First-principles data

We ran DFT-PBEsol on Rh5 Sc4 Zr1 [P4/mmm] and found that its K0 is 153 GPa.